DFT results

Q: What does B3LYP-D4/C-PCM give for the second intermediate in the aqueous cleavage of the Si-N bond of Si(SiH3)2(NH2)-NHSiH3 (a cluster model of silicon-rich nitride) by HF (3 further explicit waters, etchant at 1 mol/L, associative path; at this point: adduct)?
A: The silicon–nitrogen separation along the bond to the leaving group is 2.134 Å, the length of the new Si-F bond is 1.766 Å and the angle subtended at the central atom by the added group and the leaving group is 176 degrees.

Q: What does B3LYP-D4/C-PCM give for the fifth intermediate in the aqueous cleavage of the Si-N bond of Si(NH2)2(OH)-N(SiH3)2 (a cluster model of silicon nitride) by HF2⁻ with NH4⁺ (3 further explicit waters, etchant at 1 mol/L, its parts already together, associative path; at this point: adduct)?
A: The silicon–nitrogen separation along the bond to the leaving group is 2.031 Å.

Task: estimate the B3LYP-D4/C-PCM result for silicon nitride cluster Si(OH)3-NHSi(NH2)3, first transition state of aqueous Si-N bond cleavage by water (3 further explicit waters, in pure water, associative path; at this point: Si-O forms and H transfer).
Answer: silicon–nitrogen separation along the bond to the leaving group 1.750 Å, magnitude of the imaginary frequency ν‡ 972 1/cm, d(Si–O) of the forming bond 1.917 Å and angle of the bond being formed to the leaving-group bond 90 degrees

Task: estimate the B3LYP-D4/C-PCM result for the first saddle point on the aqueous path for Si-N bond cleavage in Si(NH2)2(OH)-NH2, a cluster model of silicon nitride, by OH⁻ with N(CH3)4⁺ (3 further explicit waters, etchant at 1 mol/L, its parts already together, associative path; at this point: Si-O forms and H transfer).
Answer: silicon–nitrogen separation along the bond to the leaving group 1.752 Å, magnitude of the imaginary frequency ν‡ 168 1/cm, d(Si–O) of the forming bond 2.480 Å and angle of the bond being formed to the leaving-group bond 78 degrees

Q: What does ωB97X-D3(BJ) give for the product complex of the gas-phase ligand exchange Hf(N(CH3)2)3Cp + Si2H6 → HfH(N(CH3)2)2Cp + CH3N(CH3)SiH2SiH3 (singlet)?
A: The Si-N bond distance (bond that forms during the reaction) is 1.83 Å and the Mayer bond order of the Si–N bond formed in the reaction is 0.80.

Task: estimate the B3LYP-D4/C-PCM result for the second Si–N cleavage intermediate of Si(OH)3-NH2 (SiN_x cluster model) in water with HF2⁻ as the attacking species (no further explicit waters, etchant at 1 mol/L, associative path; at this point: adduct).
Answer: silicon–nitrogen separation along the bond to the leaving group 1.975 Å, length of the new Si-F bond 1.719 Å and angle subtended at the central atom by the added group and the leaving group 176 degrees

Task: estimate the B3LYP-D4/C-PCM result for the first transition state in the aqueous cleavage of the Si-N bond of Si(NH2)2(OH)-NHSiH3 (a cluster model of silicon nitride) by HF (1 further explicit water, etchant at 1 mol/L, associative path; at this point: Si-F forms).
Answer: silicon–nitrogen separation along the bond to the leaving group 1.699 Å, magnitude of the imaginary frequency ν‡ 145 1/cm, d(Si–F) of the forming bond 2.282 Å and angle of the bond being formed to the leaving-group bond 77 degrees

Task: estimate the B3LYP-D4/C-PCM result for the second transition state in the aqueous cleavage of the Si-N bond of Si(OH)3-NHSiH3 (a silicon nitride cluster model) by F⁻ (4 further explicit waters, etchant at 1 mol/L, associative path; at this point: H transfer).
Answer: silicon–nitrogen separation along the bond to the leaving group 1.904 Å and magnitude of the imaginary frequency ν‡ 1028 1/cm

Q: What does B3LYP-D4/C-PCM give for the third transition state in the aqueous cleavage of the Si-N bond of Si(CH3)2(NH2)-NHSiH3 (a cluster model of SiCN) by HF2⁻ with NH4⁺ (3 further explicit waters, etchant at 1 mol/L, its parts already together, associative path; at this point: Si-N breaks)?
A: The silicon–nitrogen separation along the bond to the leaving group is 2.573 Å and the magnitude of the imaginary frequency ν‡ is 46 1/cm.

Task: estimate the B3LYP-D4/C-PCM result for the third saddle point along the reaction coordinate for Si–N cleavage by HF2⁻ in water (SiCN modeled as a SiF3-NHSi(CH3)3 cluster) (3 further explicit waters, etchant at 1 mol/L, associative path; at this point: Si-O forms).
Answer: silicon–nitrogen separation along the bond to the leaving group 1.895 Å, magnitude of the imaginary frequency ν‡ 66 1/cm, d(Si–O) of the forming bond 3.198 Å and angle of the bond being formed to the leaving-group bond 85 degrees

Q: What does ωB97X-D3(BJ) give for the gas-phase protolysis SiH3N(CH3)2 + HN(CH3)2 → SiH2(N(CH3)2)2 + H2?
A: The Si-N distance (new bond, first product) is 1.71 Å, the Si–N Mayer bond order in the first product (new bond) is 1.12, the first product's Hirshfeld charge on silicon is 0.38 e, the newly formed H–H bond length in the second product is 0.76 Å and the Mayer bond order (MBO) of the H–H bond formed in the second product is 1.00.

Task: estimate the B3LYP-D4/C-PCM result for the eighth transition state in the aqueous cleavage of the Si-N bond of Si(NH2)3-N(SiH3)2 (a cluster model of silicon nitride) by HF with H3PO4 (3 further explicit waters, etchant at 1 mol/L, its parts already together, associative path; at this point: Si-F forms).
Answer: silicon–nitrogen separation along the bond to the leaving group 1.741 Å, magnitude of the imaginary frequency ν‡ 110 1/cm, d(Si–F) of the forming bond 2.619 Å and angle of the bond being formed to the leaving-group bond 168 degrees

Q: What does B3LYP-D4/C-PCM give for the first intermediate in the aqueous cleavage of the Si-N bond of Si(OSiH3)3-NHSiH3 (a cluster model of silicon oxynitride) by HO2⁻ (keeping its O-O bond) (3 further explicit waters, etchant at 1 mol/L, associative path; at this point: adduct)?
A: The silicon–nitrogen separation along the bond to the leaving group is 1.727 Å.

Task: estimate the B3LYP-D4/C-PCM result for the first intermediate in the aqueous cleavage of the Si-N bond of SiF3-NHSiF3 (a cluster model of silicon nitride) by H3PO4 (3 further explicit waters, etchant at 1 mol/L, associative path; at this point: adduct).
Answer: silicon–nitrogen separation along the bond to the leaving group 1.730 Å, length of the new Si-O bond 1.831 Å and angle subtended at the central atom by the added group and the leaving group 85 degrees

Task: estimate the B3LYP-D4/C-PCM result for the third intermediate in the aqueous cleavage of the Si-N bond of Si(OSiH3)3-NHSiH3 (a cluster model of silicon oxynitride) by water (helped by NH3) (3 further explicit waters, etchant at 1 mol/L, associative path; at this point: adduct).
Answer: silicon–nitrogen separation along the bond to the leaving group 2.040 Å

Task: estimate the B3LYP-D4/C-PCM result for the second intermediate in the aqueous cleavage of the Si-N bond of Si(NH2)(OH)2-NH2 (a cluster model of silicon nitride) by H2F3⁻ (3 further explicit waters, etchant at 1 mol/L, associative path; at this point: adduct).
Answer: silicon–nitrogen separation along the bond to the leaving group 1.989 Å, length of the new Si-F bond 1.722 Å and angle subtended at the central atom by the added group and the leaving group 178 degrees

Q: What does B3LYP-D4/C-PCM give for the second intermediate of Si–N bond hydrolysis assisted by H3PO4 in SiF3–NHSi(CH3)3 (SiCN cluster model) in aqueous solution (3 further explicit waters, etchant at 1 mol/L, associative path; at this point: adduct)?
A: The silicon–nitrogen separation along the bond to the leaving group is 1.906 Å, the length of the new Si-O bond is 1.668 Å and the angle subtended at the central atom by the added group and the leaving group is 87 degrees.

Task: estimate the B3LYP-D4/C-PCM result for the intermediate in the aqueous cleavage of the Si-N bond of Si(OH)3-N(CH3)SiH3 (a cluster model of SiCN) by HF2⁻ (3 further explicit waters, etchant at 1 mol/L, associative path; at this point: adduct).
Answer: silicon–nitrogen separation along the bond to the leaving group 2.013 Å, length of the new Si-F bond 1.710 Å and angle subtended at the central atom by the added group and the leaving group 175 degrees

Q: What does B3LYP-D4/C-PCM give for the seventh intermediate in the aqueous cleavage of the Si-N bond of Si(NH2)2-NH in the ring Si(NH2)2NH(SiH2NH)3 (a cluster model of silicon nitride) by water (helped by H3PO4) (3 further explicit waters, etchant at 1 mol/L, associative path; at this point: adduct)?
A: The silicon–nitrogen separation along the bond to the leaving group is 1.978 Å, the length of the new Si-O bond is 1.667 Å and the angle subtended at the central atom by the added group and the leaving group is 86 degrees.

Q: What does B3LYP-D4/C-PCM give for the second intermediate in the aqueous cleavage of the Si-N bond of Si(NH2)2(OH)-N(SiH3)2 (a cluster model of silicon nitride) by HO2⁻ (keeping its O-O bond) (3 further explicit waters, etchant at 1 mol/L, associative path; at this point: adduct)?
A: The silicon–nitrogen separation along the bond to the leaving group is 2.064 Å.

Task: estimate the B3LYP-D4/C-PCM result for the fourth intermediate in the aqueous cleavage of the Si-N bond of SiF2-NH in the ring SiF2NH(SiH2NH)3 (a cluster model of silicon nitride) by F⁻ (3 further explicit waters, etchant at 1 mol/L, associative path; at this point: adduct).
Answer: silicon–nitrogen separation along the bond to the leaving group 1.988 Å, length of the new Si-O bond 1.763 Å and angle subtended at the central atom by the added group and the leaving group 87 degrees

Task: estimate the B3LYP-D4/C-PCM result for the first saddle point for H3O⁺ acid hydrolysis of the Si-N bond of SiF3-NHSi(OH)3, a cluster model of silicon nitride, in water (3 further explicit waters, etchant at 1 mol/L, associative path; at this point: Si-O forms).
Answer: silicon–nitrogen separation along the bond to the leaving group 1.691 Å, magnitude of the imaginary frequency ν‡ 135 1/cm, d(Si–O) of the forming bond 2.211 Å and angle of the bond being formed to the leaving-group bond 83 degrees

Task: estimate the B3LYP-D4/C-PCM result for the second transition structure in the reaction where HF cleaves the Si–N bond of Si(NH2)3–NH2 (a molecular model of silicon nitride) in water (6 further explicit waters, etchant at 1 mol/L, associative path; at this point: Si-N breaks).
Answer: silicon–nitrogen separation along the bond to the leaving group 2.588 Å and magnitude of the imaginary frequency ν‡ 82 1/cm

Q: What does B3LYP-D4/C-PCM give for intermediate 1 for Si-N scission in Si(NH2)(OH)2-N(SiH3)2 (Si3N4 cluster model) by aqueous H2F3⁻ (3 further explicit waters, etchant at 1 mol/L, associative path; at this point: adduct)?
A: The silicon–nitrogen separation along the bond to the leaving group is 1.751 Å, the length of the new Si-F bond is 1.733 Å and the angle subtended at the central atom by the added group and the leaving group is 92 degrees.